Simulation summary

TaSi<sub>4</sub>C<sub>5</sub> (Imm2, No. 44) by PET-MAD-S 1.6 (machine-learned potential) (remark: without LO-TO splitting) => highest optical phonon frequency at Γ 862 cm-1